Simulation summary

With r²SCAN, we obtain for samarium iron silicide (SmFeSi) (P4/nmm, #129) an imaginary part of the dielectric constant due to interband transitions at 0.5 eV of 73, an imaginary part of the dielectric constant due to interband transitions at 0.75 eV of 36, an imaginary part of the dielectric constant due to interband transitions at 1 eV of 25, an imaginary part of the dielectric constant due to interband transitions at 1.25 eV of 22, an imaginary part of the dielectric constant due to interband transitions at 1.5 eV of 19 and an imaginary part of the dielectric constant due to interband transitions at 2 eV of 14.

Calculations on the Ca-Pd-Ga compound CaPd4Ga8 (I4/mmm, #139) with r²SCAN yield an imaginary part of the dielectric constant due to interband transitions at 3 eV of 11 and an imaginary part of the dielectric constant due to interband transitions at 5 eV of 7.9.

Calculations on CaAg2Ga (R-3m) with r²SCAN yield an imaginary part of the dielectric constant due to interband transitions at 0.5 eV of 50, an imaginary part of the dielectric constant due to interband transitions at 0.75 eV of 65, an imaginary part of the dielectric constant due to interband transitions at 1 eV of 25, an imaginary part of the dielectric constant due to interband transitions at 1.25 eV of 13, an imaginary part of the dielectric constant due to interband transitions at 1.5 eV of 7.8 and an imaginary part of the dielectric constant due to interband transitions at 2 eV of 4.1.

Calculations on the Ca-Y-Pt-In compound CaYPt4In2 (P-6m2, #187) with r²SCAN yield an imaginary part of the dielectric constant due to interband transitions at 3 eV of 9.0 and an imaginary part of the dielectric constant due to interband transitions at 5 eV of 6.0.

With r²SCAN, we obtain for magnesium manganese aluminum germanide (MgMn2AlGe2) (P4mm, #99) an imaginary part of the dielectric constant due to interband transitions at 3 eV of 15 and an imaginary part of the dielectric constant due to interband transitions at 5 eV of 12.

Calculations on Sn5TeSe4 (C2/m, #12) with r²SCAN+rVV10 yield an imaginary part of the dielectric constant due to interband transitions at 0.5 eV of 16, an imaginary part of the dielectric constant due to interband transitions at 0.75 eV of 18, an imaginary part of the dielectric constant due to interband transitions at 1 eV of 24, an imaginary part of the dielectric constant due to interband transitions at 1.25 eV of 30, an imaginary part of the dielectric constant due to interband transitions at 1.5 eV of 38 and an imaginary part of the dielectric constant due to interband transitions at 2 eV of 46.

Calculations on niobium molybdenum silicide (NbMoSi) (Pnma, #62) with r²SCAN yield an imaginary part of the dielectric constant due to interband transitions at 3 eV of 18 and an imaginary part of the dielectric constant due to interband transitions at 5 eV of 11.

With r²SCAN, we obtain for YCuC (C2/m) an imaginary part of the dielectric constant due to interband transitions at 3 eV of 9.7 and an imaginary part of the dielectric constant due to interband transitions at 5 eV of 6.4.

With r²SCAN, we obtain for La2RhPd3Si4 (P-4m2) an imaginary part of the dielectric constant due to interband transitions at 0.5 eV of 66, an imaginary part of the dielectric constant due to interband transitions at 0.75 eV of 47, an imaginary part of the dielectric constant due to interband transitions at 1 eV of 25, an imaginary part of the dielectric constant due to interband transitions at 1.25 eV of 22, an imaginary part of the dielectric constant due to interband transitions at 1.5 eV of 17 and an imaginary part of the dielectric constant due to interband transitions at 2 eV of 14.

Calculations on strontium lead antimonide (SrPb2Sb2) (R-3m, #166) with r²SCAN+rVV10 yield an imaginary part of the dielectric constant due to interband transitions at 0.5 eV of 2.3, an imaginary part of the dielectric constant due to interband transitions at 0.75 eV of 2.2, an imaginary part of the dielectric constant due to interband transitions at 1 eV of 3.7, an imaginary part of the dielectric constant due to interband transitions at 1.25 eV of 9.8, an imaginary part of the dielectric constant due to interband transitions at 1.5 eV of 12 and an imaginary part of the dielectric constant due to interband transitions at 2 eV of 20.

With r²SCAN, we obtain for calcium rhodium boride (CaRh12B6) (R-3m, #166) an imaginary part of the dielectric constant due to interband transitions at 0.5 eV of 87, an imaginary part of the dielectric constant due to interband transitions at 0.75 eV of 53, an imaginary part of the dielectric constant due to interband transitions at 1 eV of 39, an imaginary part of the dielectric constant due to interband transitions at 1.25 eV of 35, an imaginary part of the dielectric constant due to interband transitions at 1.5 eV of 32 and an imaginary part of the dielectric constant due to interband transitions at 2 eV of 22.

Calculations on Pt9Sn2Ge (P4/mmm) with r²SCAN yield an imaginary part of the dielectric constant due to interband transitions at 3 eV of 21 and an imaginary part of the dielectric constant due to interband transitions at 5 eV of 9.3.

With r²SCAN, we obtain for the Sc-Hf-Al compound ScHfAl (P6_3/mmc, #194) an imaginary part of the dielectric constant due to interband transitions at 3 eV of 14 and an imaginary part of the dielectric constant due to interband transitions at 5 eV of 6.8.

Calculations on the Hf-Nb-Pd compound Hf4NbPd3 (P4/mmm, #123) with r²SCAN yield an imaginary part of the dielectric constant due to interband transitions at 0.5 eV of 117, an imaginary part of the dielectric constant due to interband transitions at 0.75 eV of 70, an imaginary part of the dielectric constant due to interband transitions at 1 eV of 45, an imaginary part of the dielectric constant due to interband transitions at 1.25 eV of 30, an imaginary part of the dielectric constant due to interband transitions at 1.5 eV of 22 and an imaginary part of the dielectric constant due to interband transitions at 2 eV of 11.

With r²SCAN, we obtain for ScHfCu2 (Fm-3m) an imaginary part of the dielectric constant due to interband transitions at 3 eV of 9.8 and an imaginary part of the dielectric constant due to interband transitions at 5 eV of 7.8.

With r²SCAN, we obtain for the V-Ir compound V3Ir7 (C2/m, #12) an imaginary part of the dielectric constant due to interband transitions at 0.5 eV of 92, an imaginary part of the dielectric constant due to interband transitions at 0.75 eV of 65, an imaginary part of the dielectric constant due to interband transitions at 1 eV of 63, an imaginary part of the dielectric constant due to interband transitions at 1.25 eV of 57, an imaginary part of the dielectric constant due to interband transitions at 1.5 eV of 56 and an imaginary part of the dielectric constant due to interband transitions at 2 eV of 45.